Calculated properties

clean nickel (111) surface, ordered monolayer of the carboxylic acid C9H18O2 (R-COOH → RCOO* + ½ H2, R = octyl), molecular coverage 4.81 nm⁻², 1 per periodic cell
functional: rev-vdW-DF2
remark: this kind of calculation missed its lab check; such tilts were far too large
chain tilt angle from the surface normal: 31 degrees

H2PO4⁻-mediated Si–N bond breaking in the Si(NHSiH3)(NH2)2-NHSiH3 cluster model of silicon nitride in water, explicit solvation by 3 further H2O, 1 mol dm⁻³ etchant, by an associative mechanism
functional: PBE0-D3(BJ)/SMD//B3LYP-D4
remark: this method missed its lab check
ΔG(TS3, Si–N cleavage) vs. separated reactants at 25 °C: 4.7 kJ/mol
Gibbs free energy change from the separated reactants to the product complex at 25 °C: -30.8 kJ/mol

bare Ru(0001), band of the symmetric C-H stretch of CH3 bonded to three Ru (one mode per cell) at the reacting site after the step SiMe3* → SiMe2* + Me* (earlier: SiMe3(NMe2) dissociates at its bond to NMe2), 1.0 nm² cell
functional: GGA-PBEsol
remark: not checked against measurements; the product may have lower forms
IR band intensity per simulation cell (electric field along the surface normal): 0.1 km/mol

CH3O(ads) → CH3(ads) + O(ads) on C54-TiSi2(131) (Si/Ti termination, a < b < c)
functional: r²SCAN+rVV10//rev-vdW-DF2
remark: not checked against measurements
energy of reaction with all species adsorbed separately: -1.33 eV

a shorted capacitor of polar (Pca21) Hf0.5Zr0.5O2 (111) between Pt(111) electrodes, 6 cation planes thick, ordered alloy, fcc Pt strained to fit the film, abrupt single-domain model, polarization counted from cubic fluorite, with La in place of all the outermost cations and 1/2 O removed for each outermost cation at its top interface, at the top electrode
functional: r²SCAN+rVV10
remark: this method missed its lab check; an electrode reconstructed; includes any change in the interface's bonding
Φn(P away from electrode) − Φn(P toward electrode): 0.38 eV
effective screening length of the metal–ferroelectric interface: 0.058 Å

the reaction cyclo[C(CHCH)CH(O)CHCHCH]* → cyclo[C(CHC)CH(O)CHCHCH]* + H* on Rh(100)
functional: RPBE//rev-vdW-DF2
remark: not checked against measurements
energy of reaction with all species adsorbed separately: 0.03 eV

Ni3Si in amorphous form, melt-quenched, collinear ferromagnetic initialisation
functional: LDA on PBEsol geometries
remark: one sample is partly crystalline; a learned potential made the glass
electronic DOS N(εF) per atom: 0.71 states/(eV atom)
energy above the Pm-3m crystal: 0.148 eV/atom

O vacancy near the a-Al2O3/ZnO(11-20) interface, 5.5 Å into the ZnO from interface 1, total charge 0, reaction: the O vacancy + H2 → 2 H on its cations
functional: r²SCAN+rVV10 + transition-state theory with a kT/h prefactor
remark: one path at one site in one model; not checked against measurements
log10 of the ZPE-corrected forward rate constant in s⁻¹ at 125 °C: 9.0
log10 of the ZPE-corrected forward rate constant in s⁻¹ at 400 °C: 10.8
log10 of the reverse-reaction rate per second with zero-point vibrational energy correction, 125 °C: -5.0
log10 of the reverse-reaction rate per second with zero-point vibrational energy correction, 400 °C: 2.6

added bromine atom in amorphous Ti37Al27C36, in one cell, at the highest saddle of the easiest endless path, with nearby atoms Al 2.35, Ti 2.44, Al 2.60, Ti 2.64, Al 2.69 Å away, without zero-point energy
functional: PBEsol on rescaled r²SCAN geometries
remark: not checked against measurements; a most stable site has a host atom moved to another place, and a lower one may have been missed; for H in metallic glasses such barriers are mostly above the measured ones; a learned potential made the glass
activation energy of the diffusion coefficient: 4.20 eV

monoclinic Ga2O3, C interstitial, net charge +4 e
functional: HSE06 hybrid DFT
remark: rough, as a distortion around the defect is nearly unstable
radial force constant of the shortest C–O pair: 47.4 eV/Å²
radial force constant kr between C and each of the 2nd to 3rd closest neighbouring O atoms: 30.1 eV/Å²

vitreous SrTiO3, reaction Ti-O + H2 → Ti-H + H-O of one molecule with one Ti-O bond, for cleavage of an individual 1.79 Å Ti–O bond chosen for a low-lying transition state, target Ti bearing 5 O, departing O shared by 1 Ti and 3 Sr at 108°, 119° and 131° to that bond
functional: PBE0-D3(BJ) on r²SCAN+rVV10 geometries
remark: a learned potential made the glass; reducing the cations instead may be far more favourable; the attacked bond doesn't fully break
calculated Eg(Γ) at the transition state: 5.35 eV
calculated Γ-point band gap of the product supercell: 5.10 eV

dimerized Ge(100)-(2×1) with one terminal Ge-I bond per dimer atom, etch step (*Ge)2(*GeI)GeI + HI(g) → (*Ge)(*GeI)GeI2 + *GeH (HI breaking the Ge-Ge back bond), 1.28 nm² slab model
functional: r²SCAN+rVV10
Ge-I distance at the transition state (a bond that the reaction forms): 2.77 Å
Ge-H distance at the transition state (a bond that the reaction forms): 1.83 Å
iodine–hydrogen separation in the transition state for the bond that breaks: 1.82 Å
TS bond distance of the Ge–Ge bond cleaved in the reaction: 2.77 Å
lower bound on the magnitude of the TS imaginary frequency: 484 1/cm

the aqueous cleavage of the W-N bond of WO2(OH)-NHWO2OH (a cluster model of the oxidised surface of a nitride of W) by HF2⁻, 3 further explicit waters, etchant at 1 mol/L, a path on which the metal first binds the new group
functional: ωB97M-V/C-PCM//B3LYP-D4
remark: this method missed its lab check; includes the metal's uptake of water; the metal may hold too few waters; forms with a further bridge, which can be much lower, were left out
ΔG of the reactant complex vs. separated reactants (25 °C): -88.2 kJ/mol
G(TS1) − G(separated reactants) for W–F bond formation with H transfer at 25 °C: -72.2 kJ/mol
ΔG(INT) relative to isolated reactants (bond unbroken, new metal-bound group other than H₂O, T = 25 °C): -132.3 kJ/mol
Gibbs energy at 25 °C of the second transition state, where the tungsten–nitrogen bond breaks, referenced to infinitely separated reactants: -96.9 kJ/mol
Gibbs free energy change from the separated reactants to the product complex at 25 °C: -214.8 kJ/mol

(001) surface of SnF4, reaction SnH2* + 2 F* → Sn vacancy + SnH2F2(g) at a top Sn atom (originally bonded to 6 F), A = 1.65 nm² per surface cell
functional: rev-vdW-DF2//r²SCAN+rVV10
remark: not checked against measurements; a state may be metastable
desorption energy of the etching product: 3.28 eV

wurtzite ZnO [P63mc], Ir on Zn's site, net spin 0 μB at charge +3 and 1 μB at charge +2
functional: HSE06 + one-dimensional multiphonon theory
remark: from an extrapolated curve; other routes probably dominate; such values missed their lab check badly, and real capture can be far faster
σn(T = 300 K) for direct multiphonon capture of an electron at a defect of charge +3: 2.1e-16 cm²
σn(T = 150 K) for direct multiphonon capture of an electron at a defect of charge +3: 1.6e-16 cm²
σn(T = 450 K) for direct multiphonon capture of an electron at a defect of charge +3: 2.5e-16 cm²
nonradiative electron capture coefficient at room temperature, direct multiphonon emission, for a center initially in charge state +3: 5e-09 cm³/s
activation energy of the electron capture cross-section near 300 K, charge state +3: 0.01 eV

α-In2Se3-structured Al2O3 single layer, relaxed starting from the polar arrangement, bottom metal 4-fold, top metal 6-fold coordinated
functional: HSE06 on r²SCAN+rVV10 geometries
remark: not checked against measurements; another form is lower than the polar one
vertical 2D polarization (up is positive): -37.38 pC/m
electrostatic potential jump across the slab, top minus bottom vacuum: -4.222 V

hexagonal La2O3 [P-3m1], Hf on La's site next to interstitial O, charge -1, C3 but nearly C3v symmetry, local vibrational mode: the highest of 4, an asymmetric Hf-O-O stretch
functional: RPBE at r²SCAN's lattice
remark: its lab check passed, but had no case like this; the structure may be metastable in r2SCAN
harmonic wavenumber ν̃: 729 1/cm

Si42C10O64 model of amorphous silicon oxycarbide containing 9 at.% carbon and no hydrogen, reaction Si-C + HBr → Si-Br + H-C of one molecule with one Si-C bond, final state for a typical Si–C bond (1.89 Å), Si coordinated by 2 O and 2 C, leaving C coordinated by 4 Si, angles to the bond 82°, 112° and 120°
functional: r²SCAN+rVV10
remark: the glass is a bond-switching model
attacked-Si Bader charge: 2.91 e
Bader charge of the leaving carbon: -2.08 e
Bader charge of the molecule-derived Br: -0.63 e
AIM charge on the hydrogen atom being transferred: 0.00 e

formation of CH2* and N* from adsorbed CH2N on (010)-oriented ScSi with Sc/Si surface termination (Miller indices for c < a < b)
functional: RPBE//rev-vdW-DF2
ETS − EIS, with the adsorbed reactant as initial state: 1.43 eV

gas-phase reaction Ga(OAc) → Ga + OAc
functional: a collision-limit estimate on CCSD(T)//PBE0-D3(BJ)
remark: not checked against measurements; the program warned about an electronic state
common logarithm of an upper bound on the high-pressure-limit rate constant in s⁻¹ at 200 °C: -34.2
common logarithm of an upper bound on the high-pressure-limit rate constant in s⁻¹ at 300 °C: -25.4
common logarithm of an upper bound on the high-pressure-limit rate constant in s⁻¹ at 400 °C: -19.1

TS2 of the aqueous Sc(OH)F(H2O)-NHSc(OH)2(H2O) + HF + H3O⁺ reaction (Sc–N cleavage, cluster model of ScN), 3 further explicit waters, etchant at 1 mol/L, its parts already together, a path on which the metal first binds the new group; at this point: Sc-N breaks and H transfer
functional: B3LYP-D4/C-PCM
distance between the central Sc and the leaving N: 2.682 Å
imaginary frequency magnitude: 953 1/cm

β-Si3N4(0001) with 6.0 NH2 and 6.0 NH per nm², band of the Mo-N stretch of N bonded to two C and Mo (mixed with the skeletal bend at C bonded to three C and N; the lower in wavenumber of 2 such; one mode per cell) at the reacting site after the step N-H* + Mo(NtBu)2(NMe2)2 → N-Mo(NtBu)2(NMe2)* + HNMe2, 1.5 nm² cell
functional: rev-vdW-DF2
remark: the product may have lower forms
mean bond length ⟨r⟩ of the stretching bonds: 1.976 Å

amorphous indium gallium zinc oxide with an atomic ratio of In:Ga:Zn = 2:3:1, In atom (bonded to 5 O at 2.05 to 2.11 Å), undefected host, quenched structure no. 6
functional: r²SCAN with semicore states
remark: such values missed their lab check, which had only other elements; a learned potential made the glass
¹¹⁵In quadrupole coupling C_Q (eQV_zz/h): 225 MHz

free-standing (100)-cut slab of CaF₂-type CeO2 (Fm-3m) containing 6 cation planes, 1 O replaced by 2 F apiece on each surface per 29 Å² cell
functional: r²SCAN+rVV10
remark: not checked against measurements
surface stress σs parallel to the 5.43 Å side of the cell (+ tensile, − compressive): -0.05 N/m
diagonal component of the surface stress tensor perpendicular to the 5.43 Å lattice vector (tension taken as positive): -0.05 N/m
absolute value of the shear surface stress τxy with x parallel to the 5.43 Å lattice vector: 0.00 N/m